Calculated properties

Q: What does DFT (LDA) give for AuI (P-3m1) (remark: doubtful: the gap is so narrow that the bands may be crossed or inverted)?
A: The calculated smallest direct gap is 0.275 eV.

Task: estimate the r²SCAN+SOC result for Fr2TlInCl6 (Fm-3m).
Answer: calculated smallest direct gap 3.502 eV

Q: What does hybrid DFT (HSE06) give for hexagonal ordered Cd₀.₅Zn₀.₅S (P6₃mc, no. 186)?
A: The calculated smallest direct gap is 2.314 eV.

Q: What does hybrid DFT (HSE06) give for tetragonal YIn₂GaN₄ (P4̄2m, no. 111)?
A: The calculated smallest direct gap is 2.025 eV and the hole mass (harmonic mean over directions) is 1.089 m_e.

Task: estimate the TASK result for rutile SnO₂ (+4.5% shear strain between [100] and [001]).
Answer: calculated smallest direct gap 2.579 eV
In experiments on unstrained SnO2 (P42/mnm), the band gap is 3.6 eV (bulk).

Q: What does AK13 give for Al4N3P (P-43m) (at 4 GPa)?
A: The calculated smallest direct gap is 0.436 eV.

Task: estimate the hybrid DFT (HSE06) result for AlBN2 (Pmc21) (at 6 GPa).
Answer: calculated smallest direct gap 6.212 eV

Q: What does GW (G0W0@r²SCAN) give for rhombohedral ordered Sc₀.₆Al₀.₄N (R3̄m, no. 166) (+3% biaxial strain in the (0001) plane, other dimensions held)?
A: The calculated smallest direct gap is 2.972 eV.

Q: What does hybrid DFT (HSE06) give for rhombohedral ordered LiCd₀.₅Zn₀.₅As (R3m, no. 160) (on the lattice of Li2CdZnP2)?
A: The calculated smallest direct gap is 1.462 eV.

Task: estimate the WC result for rhombohedral NaScS₂ (R3m, no. 160).
Answer: calculated smallest direct gap 2.365 eV

Q: What does GW (G0W0@r²SCAN) give for orthorhombic ordered Cd₀.₅Zn₀.₅Te (Pmm2, no. 25)?
A: The calculated smallest direct gap is 1.893 eV.

Task: estimate the hybrid DFT (HSE06) result for hexagonal SrLiSb (P6̄m2, no. 187).
Answer: calculated smallest direct gap 1.552 eV

Task: estimate the AM05 result for orthorhombic ordered In₀.₂₅Al₀.₇₅P₀.₇₅Sb₀.₂₅ (Pmm2, no. 25) (on the lattice of GaAl3P3Sb).
Answer: calculated smallest direct gap 0.869 eV

Q: What does WC give for orthorhombic Al₃BP₃Sb (Amm2, no. 38)?
A: The calculated smallest direct gap is 0.839 eV.

Q: What does HSEsol give for tetragonal C₂HgN₂ (I4̄2d, no. 122) (at 1.5 GPa)?
A: The calculated smallest direct gap is 6.101 eV.

Task: estimate the hybrid DFT (HSE06) result for chalcopyrite ZnSnP2 (I-42d) (-1% biaxial strain in the (001) plane).
Answer: calculated smallest direct gap 1.759 eV
As measured, unstrained ZnSnP2 (chalcopyrite, I-42d) has a band gap of 1.45 eV.

Task: estimate the hybrid DFT (HSE06) result for Sc2SiGeO7 (Cm) (-1.5% biaxial strain in the (001) plane).
Answer: calculated smallest direct gap 6.702 eV

Q: What does hybrid DFT (HSE06) give for trigonal LaCu₂InO₄ (P3̄m1, no. 164) (+1.5% biaxial strain in the (0001) plane)?
A: The calculated smallest direct gap is 2.206 eV, the energy relative to the unstrained cell is 3.754 meV/atom and the mean in-plane stress, positive in tension is 2.463 GPa.

Task: estimate the hybrid DFT (HSE06) result for hexagonal ordered Ca₂NCl₀.₅I₀.₅ (P6̄m2, no. 187) (-3% uniaxial strain along [11-20], other dimensions held).
Answer: calculated smallest direct gap 3.423 eV, energy relative to the unstrained cell 7.926 meV/atom and uniaxial stress, positive in tension -4.187 GPa

Q: What does DFT (r2SCAN) give for monoclinic ordered Mg₀.₂Zn₀.₈Se₀.₆Te₀.₄ (Cm, no. 8)?
A: The calculated smallest direct gap is 1.769 eV.

Q: What does LDA (VWN) give for rhombohedral KCuCl₂ (R3̄m, no. 166) (+2% biaxial strain in the (0001) plane)?
A: The calculated smallest direct gap is 3.095 eV.

Task: estimate the DFT (LDA) result for rhombohedral Mg₂Pb₃S₅ (R3̄m, no. 166) (+2% uniaxial strain along [1-100], other dimensions held).
Answer: calculated smallest direct gap 0.578 eV

Q: What does hybrid DFT (HSE06) give for tetragonal SrMgCdN₂ (I4mm, no. 107) (on the lattice of SrMgZnN2)?
A: The calculated smallest direct gap is 1.408 eV.

Task: estimate the DFT (LDA) result for orthorhombic InAl₂NAs₂ (Imm2, no. 44) (remark: doubtful: the gap is so narrow that the bands may be crossed or inverted).
Answer: calculated smallest direct gap 0.063 eV